Computed values

Calculations on AlCl3 adsorbed on bare rutile GeO2(110) (coverage 0.93 per nm², intact) with r²SCAN+rVV10 yield a total Bader charge summed over the adsorbate atoms, net of nuclear charge of 0.41 e and a vacuum energy level shift on adsorption of 0.39 eV.
Calculations on SiH2 adsorbed on TiN(111), with a full layer of NH in the places of the next N (coverage 1.08 per nm², intact) with r²SCAN+rVV10 (remark: an idealized termination) yield a total Bader charge summed over the adsorbate atoms, net of nuclear charge of 1.56 e and a work function change upon adsorption of 0.17 eV.
Calculations on CH<sub>2</sub>CHCH<sub>2</sub>-precovered Rh(111) (2.0 CH<sub>2</sub>CHCH<sub>2</sub> per nm²) with adsorbed O<sub>2</sub> (1.01 nm² cell) with rev-vdW-DF2 yield a q<sub>Bader</sub>(ads) of -0.81 e, an adsorption-induced work function change of 0.23 eV and an upper end of the adsorbate's harmonic vibrational spectrum of 625 cm⁻¹.
Calculations on Mn(EtCp)2 adsorbed on α-cristobalite SiO2(101) with 4.9 single silanols per nm² (coverage 0.61 per nm², intact) with r²SCAN+rVV10 yield a total Bader charge summed over the adsorbate atoms, net of nuclear charge of 0.07 e, a vacuum energy level shift on adsorption of -0.16 eV and an absolute Hirshfeld spin moment of the adsorbate of 4.87 μB.
With r²SCAN+rVV10, we obtain for NO adsorbed on F-terminated Si(100)-(2×1) with one F per dimer atom (coverage 0.85 per nm², intact) (remark: at best metastable, as a reacted form is lower in r2SCAN+rVV10) a total Bader charge summed over the adsorbate atoms, net of nuclear charge of -0.01 e, a vacuum energy level shift on adsorption of -0.10 eV and an absolute Hirshfeld spin moment of the adsorbate of 0.92 μB.
With rev-vdW-DF2, we obtain for adsorbed CH<sub>3</sub>C(CH<sub>3</sub>)N on Mo(321) a q<sub>Bader</sub>(ads) of -1.00 e, a ΔΦ<sub>ads</sub> at an area of 1.11 nm² per adsorbate of -0.27 eV and an upper end of the adsorbate's harmonic vibrational spectrum of 2999 cm⁻¹.
Calculations on SF<sub>6</sub> on the clean bixbyite Y<sub>2</sub>O<sub>3</sub>(111) surface (coverage 0.52 per nm², intact) with r²SCAN+rVV10 (remark: at best metastable, as a reacted form is lower in r2SCAN+rVV10) yield a total Bader charge summed over the adsorbate atoms, net of nuclear charge of -0.05 e and a vacuum energy level shift on adsorption of -0.26 eV.
Calculations on B<sub>2</sub>H<sub>6</sub> on the Ru(0001) surface covered by one monolayer of H occupying fcc threefold hollows (coverage 0.99 per nm², intact) with r²SCAN+rVV10 yield a total Bader charge summed over the adsorbate atoms, net of nuclear charge of -0.02 e and a work function change upon adsorption of -0.01 eV.
Calculations on CH<sub>3</sub>C(O)CC(CH<sub>3</sub>)O/RhAl(110) with mixed Al/Rh termination with rev-vdW-DF2 yield a q<sub>Bader</sub>(ads) of -1.27 e, a ΔΦ<sub>ads</sub> at an area of 1.01 nm² per adsorbate of -0.90 eV and an upper end of the adsorbate's harmonic vibrational spectrum of 3061 cm⁻¹.
Calculations on Ni(CH3CH(CH3)NCHCHNC(CH3)CH3)(iPr-dad) adsorbed on Ni(111) (iPr-dad: 1,4-diisopropyl-1,4-diazabutadiene) with rev-vdW-DF2 yield a q<sub>Bader</sub>(ads) of -0.80 e, a ΔΦ<sub>ads</sub> at an area of 1.32 nm² per adsorbate of -2.03 eV and an upper end of the adsorbate's harmonic vibrational spectrum of 3057 cm⁻¹.
Calculations on SiCl4 adsorbed on zinc-blende ZnS(110), with one H2S for each top Zn, a third of them split into SH and H (coverage 0.82 per nm², intact) with r²SCAN+rVV10 yield a total Bader charge summed over the adsorbate atoms, net of nuclear charge of -0.01 e and a vacuum energy level shift on adsorption of -0.03 eV.
With r²SCAN+rVV10, we obtain for SiMeCl3 adsorbed on a free monolayer of MoS2 (coverage 0.72 per nm², intact) a total Bader charge summed over the adsorbate atoms, net of nuclear charge of 0.00 e and a vacuum energy level shift on adsorption of 0.08 eV.
With r²SCAN+rVV10, we obtain for benzene adsorbed on hydroxylated α-Al2O3(0001), with 15.3 bridging OH per nm² (coverage 0.73 per nm², intact) a total Bader charge summed over the adsorbate atoms, net of nuclear charge of 0.03 e and a vacuum energy level shift on adsorption of -0.04 eV.
With rev-vdW-DF2, we obtain for BN adsorbed on Ru/Si-terminated CsCl-type RuSi(110) (remark: the surface itself rearranges) a q<sub>Bader</sub>(ads) of -1.05 e, a ΔΦ<sub>ads</sub> at an area of 0.97 nm² per adsorbate of 0.08 eV and an upper end of the adsorbate's harmonic vibrational spectrum of 1436 cm⁻¹.
With rev-vdW-DF2, we obtain for TiCp adsorbed on Al-terminated Al3Ti(110) a q<sub>Bader</sub>(ads) of 0.56 e, a ΔΦ<sub>ads</sub> at an area of 1.4 nm² per adsorbate of -0.21 eV and an upper end of the adsorbate's harmonic vibrational spectrum of 3154 cm⁻¹.
Calculations on SiH3(NEt2) adsorbed on bare cubic TaN(100), distorted (coverage 0.65 per nm², intact) with r²SCAN+rVV10 (remark: the thin slab distorts; the surface is metastable, as it has a lower form; at best metastable, as a reacted form is lower in r2SCAN+rVV10) yield a total Bader charge summed over the adsorbate atoms, net of nuclear charge of 0.18 e and a work function change upon adsorption of -0.35 eV.
Calculations on adsorbed CF<sub>3</sub>C(O)O on Ir(111) with rev-vdW-DF2 yield a q<sub>Bader</sub>(ads) of -0.53 e, a ΔΦ<sub>ads</sub> at an area of 1.03 nm² per adsorbate of 0.15 eV and an upper end of the adsorbate's harmonic vibrational spectrum of 1539 cm⁻¹.
Calculations on SiHF/NiSi(111) with mixed Ni/Si termination with rev-vdW-DF2 yield a q<sub>Bader</sub>(ads) of 0.00 e, a ΔΦ<sub>ads</sub> at an area of 1.16 nm² per adsorbate of 0.21 eV and an upper end of the adsorbate's harmonic vibrational spectrum of 2092 cm⁻¹.
Calculations on atomic I adsorbed on Al/Ni-terminated NiAl(110) precovered with 3.2 I per nm² (0.94 nm² cell) with rev-vdW-DF2 yield a q<sub>Bader</sub>(ads) of -0.40 e, an adsorption-induced work function change of -0.12 eV and an upper end of the adsorbate's harmonic vibrational spectrum of 104 cm⁻¹.
With r²SCAN+rVV10, we obtain for SiMe3Cl adsorbed on hydroxylated monoclinic HfO2(-111), with 2.3 terminal OH, 2.3 bridging OH and 2.3 H2O per nm² (coverage 0.76 per nm², intact) a total Bader charge summed over the adsorbate atoms, net of nuclear charge of 0.03 e and a vacuum energy level shift on adsorption of -0.61 eV.
Calculations on dimethylaminosilane on a clean tungsten (110) surface (coverage 0.88 per nm², intact) with r²SCAN+rVV10 yield a total Bader charge summed over the adsorbate atoms, net of nuclear charge of -0.65 e and a work function change upon adsorption of -0.77 eV.
Calculations on SiBr<sub>3</sub> bound to the Si-terminated (210) face of HfSi (unit cell with b < c < a) with rev-vdW-DF2 yield a q<sub>Bader</sub>(ads) of -0.80 e, a ΔΦ<sub>ads</sub> at an area of 1.07 nm² per adsorbate of 0.49 eV and an upper end of the adsorbate's harmonic vibrational spectrum of 396 cm⁻¹.
Calculations on ZrCl<sub>4</sub> on clean β-Si<sub>3</sub>N<sub>4</sub>(0001) (coverage 0.67 per nm², intact) with r²SCAN+rVV10 (remark: the surface is metastable, as it has a lower form) yield a total Bader charge summed over the adsorbate atoms, net of nuclear charge of -0.43 e and a vacuum energy level shift on adsorption of 0.14 eV.
With rev-vdW-DF2, we obtain for SiClI/CoSi(100) with mixed Co/Si termination a q<sub>Bader</sub>(ads) of -0.16 e, a ΔΦ<sub>ads</sub> at an area of 1.17 nm² per adsorbate of 0.10 eV and an upper end of the adsorbate's harmonic vibrational spectrum of 341 cm⁻¹.
Calculations on CH<sub>3</sub>CO/CoAl(110) with mixed Al/Co termination with rev-vdW-DF2 yield a q<sub>Bader</sub>(ads) of -1.00 e, a ΔΦ<sub>ads</sub> at an area of 0.91 nm² per adsorbate of -0.36 eV and an upper end of the adsorbate's harmonic vibrational spectrum of 3015 cm⁻¹.
With rev-vdW-DF2, we obtain for NH<sub>2</sub> adsorbed on the N-precovered (9.7 nm⁻²), Si-terminated (112) surface of tetragonal MoSi<sub>2</sub> (1.24 nm² cell) (remark: the surface itself rearranges; the layer has a lower arrangement that the search missed; may include a further rebuilding of the surface) a q<sub>Bader</sub>(ads) of -0.75 e, an adsorption-induced work function change of -0.27 eV and an upper end of the adsorbate's harmonic vibrational spectrum of 3573 cm⁻¹.
With r²SCAN+rVV10, we obtain for hexafluoroacetylacetone (enol) adsorbed on Si0.5Ge0.5(100), with OH on each dimer's Si and H on its Ge, on alternate sides of the row (coverage 0.82 per nm², intact) (remark: one random arrangement of the alloy; at best metastable, as a reacted form is lower in r2SCAN+rVV10) a total Bader charge summed over the adsorbate atoms, net of nuclear charge of -0.01 e and a vacuum energy level shift on adsorption of -0.16 eV.
With rev-vdW-DF2, we obtain for adsorbed CH<sub>3</sub>N(C)CHCNC on Co(0001) a q<sub>Bader</sub>(ads) of -1.07 e, a ΔΦ<sub>ads</sub> at an area of 0.85 nm² per adsorbate of -0.98 eV and an upper end of the adsorbate's harmonic vibrational spectrum of 3095 cm⁻¹.
Calculations on CHCHCHCC adsorbate on Ni-terminated δ-Ni<sub>2</sub>Si(100) (lattice axes b < a < c) with rev-vdW-DF2 yield a q<sub>Bader</sub>(ads) of -1.89 e, a ΔΦ<sub>ads</sub> at an area of 1.05 nm² per adsorbate of -0.43 eV and an upper end of the adsorbate's harmonic vibrational spectrum of 3084 cm⁻¹.
Calculations on CHCHCHCH on Si-terminated C54-TiSi<sub>2</sub>(111) with rev-vdW-DF2 yield a q<sub>Bader</sub>(ads) of -1.92 e, a ΔΦ<sub>ads</sub> at an area of 1.36 nm² per adsorbate of -0.24 eV and an upper end of the adsorbate's harmonic vibrational spectrum of 3084 cm⁻¹.
Calculations on CH<sub>3</sub>C(CH<sub>2</sub>)(CH<sub>3</sub>)N* on Al-terminated Al<sub>3</sub>Ta(110) with rev-vdW-DF2 yield a q<sub>Bader</sub>(ads) of -2.20 e, a ΔΦ<sub>ads</sub> at an area of 1.4 nm² per adsorbate of -0.10 eV and an upper end of the adsorbate's harmonic vibrational spectrum of 3006 cm⁻¹.